crystal; symmetry; system; functional; remark; isotropic hyperfine constant a(²⁹Si) [MHz]; anisotropic ²⁹Si hyperfine constant b (A∥ = a + 2b) [MHz]
diamond cubic elemental silicon; -; Cr(i) center, charge +1, spin 5/2, about Td symmetry, nucleus: Si with 4 Si at 2.35 to 2.42 Å and 1 Cr at 2.75 Å, 2.75 Å from the atom with the most spin, mean of 6 alike; r²SCAN on HSE06 geometries; the isotropic part lacks core polarization; 1.61; -1.65
β-trisilicon tetranitride; -; H(i)–Ge(Si), charge 0, spin 1/2, about Cs symmetry, nucleus: Si with 4 N at 1.71 to 1.74 Å, 2.91 Å from the atom with the most spin, mean of 2 alike; HSE; "this charge is never the stable one; the isotropic part lacks core polarization"; 4.81; -0.47
4H-SiC; P63mc; B on C's site next to O on C's site, 4H polytype, charge 0, spin 1/2, on the hexagonal site of C and the quasi-cubic site of C, about Cs symmetry, nucleus: Si with 4 C at 1.86 to 1.89 Å, 2.9 Å from the atom with the most spin, mean of 2 alike; PBEsol on HSE06 geometries; the isotropic part lacks core polarization; -39.6; -1.56
α-quartz SiO2; P3221; Cu on Si's site, charge -2, spin 1/2, about C2 symmetry, nucleus: Si with 4 O at 1.56 to 1.65 Å, 3.12 Å from the atom with the most spin, mean of 2 alike; PBEsol on HSE06 geometries; the isotropic part lacks core polarization; -5.24; -1.01